Calculated properties

[r²SCAN+rVV10] TaSe₅ (space group Cmcm): density = 6.42 g/cm³, energy above competing phases = 74 meV/atom, cohesive energy = 4.08 eV/atom, states at Fermi level = 0.24 per eV per atom
[optB88-vdW] Mo₄P₃Te₂ (space group R3m): density = 7.41 g/cm³, energy above competing phases = 43 meV/atom, states at Fermi level = 0.33 per eV per atom
[r²SCAN+rVV10] Pt₃S (space group I4/mmm): density = 15.15 g/cm³, cohesive energy = 5.37 eV/atom, states at Fermi level = 0.873 per eV per atom
[DFT-r2SCAN] Ta₄Ge₄As₃Se (space group P4mm): density = 10.68 g/cm³, cohesive energy = 5.26 eV/atom, states at Fermi level = 0.234 per eV per atom
[DFT-r2SCAN] WSiO5 (space group P4/n): density = 5.77 g/cm³, cohesive energy = 6.43 eV/atom
[r²SCAN+rVV10] MgGaTeI2 (space group R3m): density = 4.83 g/cm³, energy above competing phases = 4 meV/atom, cohesive energy = 2.95 eV/atom
[r²SCAN+U] MgFeScO4 (space group R3m): density = 3.92 g/cm³, energy above competing phases = 54 meV/atom
[DFT-r2SCAN] ErSiS (space group P3m1): density = 6.21 g/cm³, energy above competing phases = 106 meV/atom, states at Fermi level = 0.30 per eV per atom
[DFT-r2SCAN] Mg₃Zr₉C₂N₁₀ (space group P31m): density = 6.00 g/cm³, energy above competing phases = 210 meV/atom, cohesive energy = 6.43 eV/atom, states at Fermi level = 0.31 per eV per atom
[r²SCAN+rVV10] zirconium titanate (space group Pc): density = 5.17 g/cm³, energy above competing phases = 16 meV/atom, cohesive energy = 7.29 eV/atom [measured: ZrTiO4 (orthorhombic, Pbcn): density = 5.15 g/cm³ (theoretical density from unit cell)]
[DFT-HSE06] thulium oxide (space group R3̄c): density = 9.35 g/cm³, energy above competing phases = 51 meV/atom [measured: Tm2O3 (cubic, Ia-3): density = 8.83 g/cm³ (theoretical density)]
[r²SCAN+rVV10] GaSi₂Se (space group P3m1): density = 3.80 g/cm³, energy above competing phases = 4 meV/atom, cohesive energy = 4.18 eV/atom
[DFT-PBEsol] Ba3Bi4O12 (space group Im-3): density = 7.67 g/cm³, energy above competing phases = 21 meV/atom, states at Fermi level = 0.09 per eV per atom
[r²SCAN+rVV10] Mg₆As₃P (space group P3̄m1): density = 3.24 g/cm³, energy above competing phases = 25 meV/atom, cohesive energy = 3.13 eV/atom
[DFT-r2SCAN] Lu₇ThV₅Re₂OsB₃₂ (space group Pm): density = 9.11 g/cm³, energy above competing phases = 19 meV/atom, cohesive energy = 6.60 eV/atom, states at Fermi level = 0.03 per eV per atom
[DFT-r2SCAN] ScNb₃O₈ (space group P4̄m2): density = 4.98 g/cm³, energy above competing phases = 83 meV/atom, cohesive energy = 6.83 eV/atom, states at Fermi level = 0.17 per eV per atom
[r²SCAN+rVV10] Ag₂Zr(PO₄)₂ (space group P3̄): density = 4.53 g/cm³, energy above competing phases = 52 meV/atom, cohesive energy = 5.50 eV/atom
[DFT-r2SCAN] Rb₃Ag (space group P2₁/m): density = 2.28 g/cm³, energy above competing phases = 43 meV/atom, cohesive energy = 1.24 eV/atom, states at Fermi level = 0.54 per eV per atom
[DFT-r2SCAN] CsPt₉CuSiAs₂ (space group Amm2): density = 13.80 g/cm³, energy above competing phases = 18 meV/atom, cohesive energy = 5.14 eV/atom, states at Fermi level = 0.46 per eV per atom
[rev-vdW-DF2] GeAs4 (space group R-3m): density = 6.16 g/cm³, energy above competing phases = 136 meV/atom, states at Fermi level = 0.48 per eV per atom
[DFT-r2SCAN] CoNi₃Ge₃Sb₉ (space group R3̄): density = 7.26 g/cm³, cohesive energy = 3.43 eV/atom, states at Fermi level = 0.009 per eV per atom
[DFT-r2SCAN] ThRuAsO (space group P4/nmm): density = 10.40 g/cm³, energy above competing phases = 1 meV/atom, cohesive energy = 6.57 eV/atom, states at Fermi level = 0.58 per eV per atom
[r²SCAN+rVV10] MgBe₃Te₄ (space group Pmn2₁): density = 4.67 g/cm³, cohesive energy = 3.49 eV/atom
[DFT-r2SCAN] BaTaO₃ (space group Pm3̄m): density = 8.88 g/cm³, energy above competing phases = 39 meV/atom, cohesive energy = 6.82 eV/atom, states at Fermi level = 0.23 per eV per atom